DFT results

Calculations on an Al–F defect pair (Al<sub>Zr</sub>–F<sub>i</sub>) in monoclinic ZrO<sub>2</sub> in No. 14 (charge -1, spin 1/2, about C1 symmetry, nucleus: Zr with 7 O at 2.09 to 2.29 Å and 1 F at 2.15 Å, 2.21 Å from the atom with the most spin) with r2SCAN on HSE06 geometries (remark: this charge is never the stable one; the isotropic part is numerically unsure by about 3 MHz; the isotropic part lacks core polarization; in a test radical the isotropic part was over 25% off the all-electron value) yield an isotropic ⁹¹Zr hyperfine coupling a of 11.0 MHz.